Computed values

* InAlN2 (P3m1), at 2 GPa: DFT-r2SCAN volume change -1.160 %
* BeHgS2 (I-42d, No. 122): DFT-PBEsol formation enthalpy -0.63 eV/atom
* Al6As5Sb (P-4m2, No. 115): DFT-r2SCAN softest optical mode frequency at q = 0 (negative if unstable) 58.90 cm-1, directionally averaged lattice thermal conductivity κ_L at 300 K 48.88 W/(m K), lattice thermal conductivity perpendicular to the c axis at 300 K 57.52 W/(m K), c-axis κ_lat at 300 K 31.62 W/(m K), lattice thermal conductivity (κ_xx + κ_yy + κ_zz)/3 at 300 K with one isotope per element 49.38 W/(m K)
* Ba3NF3 (P21/m, No. 11): DFT (LDA) (remark: doubtful: it includes the strain energy of another functional's geometry) formation enthalpy -2.83 eV/atom